Simulation summary

P vacancy near the interface of HfO2 on InP(001) with In surface termination, 2.0 Å into the InP from interface 2, the lower cation-terminated (001) face of InP against HfO2, at a site bonded to 4 In by HISS (remark: one site in one model; the defect moves or rebonds away from this site; includes a wider rearrangement of the stack; not converged with the cell's size; the same calculation in HSE06 missed its lab check) → effective correlation energy U (charge -2) -0.50 eV, effective correlation energy U (charge -3) 0.94 eV
H interstitial near the interface of SiO2 on the (0001) and (000-1) faces of 4H-SiC, model 3, 1.4 Å into the amorphous SiO2 from interface 1, the Si face, (0001), of 4H-SiC against SiO2, bonded to 1 C at charge +1, bonded to 1 C at charge -1 by HSE (remark: one site in one model; its rebonding leaves an atom further out short of a bond; this method missed its lab check) → effective correlation energy U (charge 0) 1.03 eV